interstitial Ga near a-SiO2 on a-InGaZnO4, model 2, 0.5 Å into the amorphous InGaZnO4 from interface 2, bonded to 5 O at charge +3, bonded to 1 In + 3 O at charge +1
functional: TASK
remark: one site in one model; shallow levels aren't counted; includes a wider rearrangement of the stack; the defect moves or rebonds away from this site; its depth differs with its charge
preferred charge state for a Fermi level at the valence band top of amorphous InGaZnO4: 3 e
q(E_F = E_CBM), a-InGaZnO4: 1 e